At the r²SCAN+rVV10 level, the reaction N-Zr(C5H5)(NMe2)2* + NH3 + NH3 → N-Zr(C5H5)(NH2)(NMe2)* + HNMe2 + NH3 (co-reactant's ligand exchange; following N-H* + ZrCp(NMe2)3 → N-Zr(C5H5)(NMe2)2* + HNMe2; the grafted Zr is bonded to one NH of the surface) on β-Si$_3$N$_4$(0001) (NH$_2$: 6.0/nm², NH: 6.0/nm²) (lateral cell size 1.50 nm²) (remark: this method missed its lab check on barriers) shows an activation barrier (from the adsorbed state) of 0.74 eV, a transition-state energy (relative to the separated reactants) of 0.02 eV, a reverse barrier (from the adsorbed products) of 0.45 eV and an overall barrier (largest rise from any state to a later one, desorption included) of 0.95 eV.